Computed values

reconstructed hydroxylated tetragonal SrTiO$_{3}$(001), SrO-terminated, with OH bridging two Sr and lattice OH, after replacing 1.7 OH per nm² by Br, 1.21 nm² cell by r2SCAN+rVV10 → mean Bader charge (added Br bonded to 2 Sr) -0.79 e, mean Br-Sr bond length (added Br bonded to 2 Sr) 3.129 Å